Computed values

Mg2CdHgSeTe3 [Pm, No. 6] was studied in hybrid DFT (HSE06), where its atomic volume equals 32.7 Å^3/atom.